DFT results

Crystal; Symmetry; Case; Method; Remark; Result; experiment
palladium; -; -; LDA; -; "electronic density of states near the Fermi level (within about 0.2 eV) 2.063 states/eV per atom; average band velocity magnitude at EF 3.087 10⁵ m/s; arithmetic mean of the Voigt and Reuss shear moduli 55.09 GPa; polycrystalline Young's modulus (Hill) 153.2 GPa; elastic constant C11 270.8 GPa; elastic constant C12 212.5 GPa"; shear modulus 50 GPa (fcc, 298 K, annealed), Young's modulus 123 GPa (polycrystal, conventional grain size), C11 234 GPa, C12 176 GPa (cubic, single crystal, 298 K, adiabatic)
Au2Ag; P63/mmc; in the Au2Cu lattice; PBE+D4; -; electronic density of states near the Fermi level (within about 0.2 eV) 0.257 states/eV per atom; -
Pd3Cu3Sn2; R-3m; -; PBE; -; electronic density of states near the Fermi level (within about 0.2 eV) 0.353 states/eV per atom; -
MnFe2; Cmmm; +1.5% isotropic strain within the (001) plane; MS2; -; "electronic density of states near the Fermi level (within about 0.2 eV) 0.707 states/eV per atom; spin polarization near the Fermi level 26.39 %; largest local spin magnetic moment μ_spin 2.475 μ_B"; -
WIrO6; P4/mmm; +1% biaxial (100) strain at constant perpendicular cell length; LDA; -; electronic density of states near the Fermi level (within about 0.2 eV) 0.415 states/eV per atom; -
YLiSi; P-62m; -; PBEsol; doubtful; electronic density of states near the Fermi level (within about 0.2 eV) 0.106 states/eV per atom; -
Ru2HgSi; P4/mmm; +1.2% uniaxial strain along [110]; LAK; -; "electronic density of states near the Fermi level (within about 0.2 eV) 0.955 states/eV per atom; average band velocity magnitude at EF 3.403 10⁵ m/s"; -
Ag4Bi3Sb; P-6m2; -; PBE; -; electronic density of states near the Fermi level (within about 0.2 eV) 0.444 states/eV per atom; -
PtNiTe2; R3m; +1.6% biaxial strain in the (0001) plane; PBEsol; -; "electronic density of states near the Fermi level (within about 0.2 eV) 0.521 states/eV per atom; average band velocity magnitude at EF 6.740 10⁵ m/s; strain-induced change in total energy 5.045 meV per atom; mean in-plane stress (negative in compression) 2.453 GPa"; -
HfZr2N3; I4/mmm; +2% isotropic strain within the (100) plane; optB86b-vdW; doubtful: the k-mesh, or the interpolation on it, may be too coarse; electronic density of states near the Fermi level (within about 0.2 eV) 0.314 states/eV per atom; -
cobalt(II) selenide; P63/mmc; under 8 GPa; PBEsol; -; "electronic density of states near the Fermi level (within about 0.2 eV) 0.836 states/eV per atom; average band velocity magnitude at EF 3.373 10⁵ m/s"; -
V2RuFe; P4/mmm; -1.6% isotropic strain within the (100) plane; LAK; doubtful; "electronic density of states near the Fermi level (within about 0.2 eV) 0.916 states/eV per atom; spin polarization near the Fermi level 14.31 %; largest local spin magnetic moment μ_spin 2.233 μ_B"; -
GaAlNSb; Pmm2; -; PBEsol; -; "electronic density of states near the Fermi level (within about 0.2 eV) 0.320 states/eV per atom; average band velocity magnitude at EF 7.409 10⁵ m/s"; -
VZn3; Pm-3m; -; PBE; -; "electronic density of states near the Fermi level (within about 0.2 eV) 0.499 states/eV per atom; average band velocity magnitude at EF 3.611 10⁵ m/s; arithmetic mean of the Voigt and Reuss shear moduli 67.35 GPa; polycrystalline Young's modulus (Hill) 170.2 GPa; elastic constant C11 179.7 GPa; elastic constant C12 90.08 GPa"; -
LiIn3; Pm-3m; on the lattice of YIn3; PBEsol; doubtful; "electronic density of states near the Fermi level (within about 0.2 eV) 0.483 states/eV per atom; average band velocity magnitude at EF 10.10 10⁵ m/s"; -
SrFe2P2; I4/mmm; -; rSCAN; -; electronic density of states near the Fermi level (within about 0.2 eV) 0.465 states/eV per atom; -